DFT results

[r2SCAN + T-matrix and Boltzmann transport] monoclinic Ga2O3, point defect Ce_Ga, octahedral Ga site, +1 charge state, free-carrier scattering neglected, defect concentration 1×10²⁰ cm⁻³ (remark: this method missed its lab check on dopants that give free carriers; the defect's scattering is probably a little low): mean phonon-defect scattering rate from the force-constant change alone (1.5 THz) = 5.7 ns⁻¹, mean phonon-defect scattering rate from the force-constant change alone (2 THz) = 85 ns⁻¹, mean phonon-defect scattering rate from the force-constant change alone (3 THz) = 69 ns⁻¹, mean phonon-defect scattering rate from the force-constant change alone (4 THz) = 91 ns⁻¹, mean phonon-defect scattering rate from the force-constant change alone (6 THz) = 76 ns⁻¹
[HSE06 (partly with r2SCAN force constants) + T-matrix and Boltzmann transport] rutile GeO2, point defect B_i, q = +3, defect density 1×10²⁰ cm⁻³, without phonon-carrier scattering (remark: the same calculation in r2SCAN missed its lab check on dopants that give free carriers; the defect's scattering is probably a little low): mean phonon-defect scattering rate from the force-constant change alone (1.5 THz) = 0.82 ns⁻¹, mean phonon-defect scattering rate from the force-constant change alone (2 THz) = 2.7 ns⁻¹, mean phonon-defect scattering rate from the force-constant change alone (3 THz) = 17 ns⁻¹, mean phonon-defect scattering rate from the force-constant change alone (4 THz) = 78 ns⁻¹, mean phonon-defect scattering rate from the force-constant change alone (6 THz) = 110 ns⁻¹, mean phonon-defect scattering rate from the force-constant change alone (8 THz) = 120 ns⁻¹
[HSE06 (partly with r2SCAN force constants) + T-matrix and Boltzmann transport] cassiterite (SnO2), point defect Cr_Sn, neutral charge state, spin moment 2 μB, defect density 1×10²⁰ cm⁻³ (remark: the same calculation in r2SCAN missed its lab check; leaves out scattering by the defect's spin or reorientation): mean phonon-defect scattering rate from the force-constant change alone (1.5 THz) = 0.53 ns⁻¹, mean phonon-defect scattering rate from the force-constant change alone (2 THz) = 1.6 ns⁻¹, mean phonon-defect scattering rate from the force-constant change alone (3 THz) = 8.1 ns⁻¹, mean phonon-defect scattering rate from the force-constant change alone (4 THz) = 33 ns⁻¹, mean phonon-defect scattering rate from the force-constant change alone (6 THz) = 36 ns⁻¹, mean phonon-defect scattering rate from the force-constant change alone (8 THz) = 85 ns⁻¹
[PBEsol (partly with r2SCAN force constants) + T-matrix and Boltzmann transport] AlSb, point defect H_Sb, uncharged, H shifted off its lattice site, akin to an interstitial next to a vacancy, 1E20 defects per cm³ (remark: the same calculation in r2SCAN missed its lab check; rough, as an atom is too loosely held to be harmonic): mean phonon-defect scattering rate from the force-constant change alone (0.5 THz) = 210 ns⁻¹, mean phonon-defect scattering rate from the force-constant change alone (1 THz) = 16 ns⁻¹, mean phonon-defect scattering rate from the force-constant change alone (1.5 THz) = 81 ns⁻¹, mean phonon-defect scattering rate from the force-constant change alone (2 THz) = 98 ns⁻¹, mean phonon-defect scattering rate from the force-constant change alone (3 THz) = 140 ns⁻¹